clean (110)-oriented GaAs surface, surface As atom (bonded to 3 Ga, and to Si of the adsorbate; 0.4 Å below the adsorbate-free surface's top heavy atom) beside reacted Si2Cl6 (split into Cl5Si2 (on As) and Cl (on Ga)), θ = 0.74 nm⁻²; PBEsol ΔSCF on r²SCAN+rVV10 geometries (remark: its lab check passed, but had no case like this; its calibration, in a metal, may not carry over; other products may be lower); As 3d5/2 BE (vs. E_vac of the adsorbate-free surface, one-point calibration to experiment): 46.21 eV
clean (110)-oriented In0.5Ga0.5As surface, surface As atom (bonded to 2 Ga and In, and to F of the adsorbate; 0.7 Å below the adsorbate-free surface's top heavy atom) beside reacted SF6 (split into F3S (with no bond to the surface), F (on In), F (on As) and F (on Ga)), θ = 0.69 nm⁻²; HSE06 ΔSCF on r²SCAN+rVV10 geometries (remark: its lab check passed, but had no case like this; the alloy is an ordered stand-in; its calibration, in a metal, may not carry over; other products may be lower); As 3d5/2 BE (vs. E_vac of the adsorbate-free surface, one-point calibration to experiment): 46.96 eV
clean m-HfO2(001), As atom (bonded to 3 H, and to Hf of the surface) of intact adsorbed AsH3, θ = 0.95 nm⁻²; PBEsol ΔSCF on r²SCAN+rVV10 geometries (remark: its lab check passed, but had no case like this; the surface is metastable, as it has a lower form; its calibration, in a metal, may not carry over); As 3d5/2 BE (vs. E_vac of the adsorbate-free surface, one-point calibration to experiment): 48.65 eV